First-principles data

- single Cu adatom on Cu(100) with 25% of the surface-layer atoms replaced by Ni: GGA-PBEsol (remark: the same calculation in r2SCAN+rVV10 missed its lab check on metal adatoms; the added element's arrangement is assumed) adsorption energy relative to the free atom (negative = bound) -3.502 eV